{"formula": "ramsdellite-type TiO₂", "case": "Se atom occupying an O lattice site (SeO) (site 1 of 2), 1 out of 16", "xc": "r²SCAN", "substitution energy [eV]": 4.9}
{"formula": "orthorhombic cadmium mercury sulfide CdHg₂S₃", "sg": "Cmc2₁", "case": "(100) slab, 18.6 Å thick film", "xc": "PET-MAD-S 1.6 (machine-learned potential)", "γ_surf [J/m^2]": 0.2}
{"formula": "monoclinic intermetallic Tl₈Al", "sg": "C2/m", "xc": "r²SCAN", "calculated Eg [eV]": 0.0}
{"formula": "RuAl2", "sg": "I4/mmm", "case": "Mn substituting for Al, 1 in 32", "xc": "MACE-MPA-0 (machine-learned potential)", "substitution energy [eV]": 1.2}